Calculated properties

PBE gives the TiBrCl(100) surface (P4/nmm) (11.5 Å film) a maximum spin magnetic moment on a single atom of 1.677 μ_B. HSE06 gives a two-dimensional (2D) nanosheet of CuTe2Cl a theoretical band gap of 1.82 eV. PBEsol predicts that a N substitutional on O (NO) in rhombohedral barium titanate (4.76% N) has a cell length a of 5.655 angstrom, a cell length c of 6.953 angstrom, a mean shortest interatomic distance from the doping site of 1.978 angstrom and a volume change per atom of 0.600 %. Tersoff (force field) predicts that 2H-silicon has a G_VRH of 57.60 GPa, a Hill Young's modulus EH of 144.8 GPa, an elastic tensor component C11 of 178.1 GPa, an elastic tensor component C12 of 60.69 GPa, an elastic tensor component C13 of 58.99 GPa and an elastic tensor component C33 of 179.8 GPa. When Si (Fd-3m) is measured, the shear modulus is 65.97 GPa (298 K, quasi-isotropic) and the Young's modulus is 179 GPa (single crystal, 298 K, whisker).